DFT results

PET-OMat-S (machine-learned potential) predicts that Bi1 Cd1 Ge1 P1 in I212121, #24 (remark: without LO-TO splitting) has a highest phonon wavenumber at q = 0 (without LO–TO splitting) of 300 1/cm. MACE-MPA-0 (machine-learned potential) predicts that Co1 Cu1 Sb3 in P63mc, #186 (remark: without LO-TO splitting) has a highest phonon wavenumber at q = 0 (without LO–TO splitting) of 169 1/cm. PBEsol gives LuZn2SbO6 in R3 (remark: without LO-TO splitting) a highest phonon wavenumber at q = 0 (without LO–TO splitting) of 691 1/cm. r2SCAN gives In3 Nb5 in Cmmm, #65 (remark: without LO-TO splitting) a highest phonon wavenumber at q = 0 (without LO–TO splitting) of 240 1/cm. PET-OMat-S (machine-learned potential) predicts that Al2 Cu3 Ti5 in P3m1, #156 (remark: without LO-TO splitting) has a highest phonon wavenumber at q = 0 (without LO–TO splitting) of 311 1/cm. PET-OMat-S (machine-learned potential) gives Mg1 Mn1 Pd6 in I4mm, #107 (remark: without LO-TO splitting) a highest phonon wavenumber at q = 0 (without LO–TO splitting) of 247 1/cm. CHGNet 0.3.0+D3(BJ) (machine-learned potential) predicts that Ag2 O6 Ti1 W1 in R3, #146 (remark: without LO-TO splitting) has a highest phonon wavenumber at q = 0 (without LO–TO splitting) of 724 1/cm. PET-OMat-S (machine-learned potential) predicts that PbHgSeTe in P4mm (remark: without LO-TO splitting) has a highest phonon wavenumber at q = 0 (without LO–TO splitting) of 143 1/cm. PET-OMAD-S+D3(BJ) (machine-learned potential) predicts that Au1 Ga1 Te2 in I-42d, #122 (remark: without LO-TO splitting) has a highest phonon wavenumber at q = 0 (without LO–TO splitting) of 207 1/cm. PET-OMat-S (machine-learned potential) predicts that Ag1 Cd1 Cu1 Se2 Si1 Te2 in C2, #5 (remark: without LO-TO splitting) has a highest phonon wavenumber at q = 0 (without LO–TO splitting) of 353 1/cm. MACE-MPA-0+D3(BJ) (machine-learned potential) gives ordered Sr0.25Ca0.75TiO3 in Amm2, #38 (remark: without LO-TO splitting) a highest phonon wavenumber at q = 0 (without LO–TO splitting) of 824 1/cm. PET-MAD-S 1.6+D3(BJ) (machine-learned potential) predicts that ordered RbNaAuSb0.5P0.5 in Pm, #6 (remark: without LO-TO splitting) has a highest phonon wavenumber at q = 0 (without LO–TO splitting) of 318 1/cm.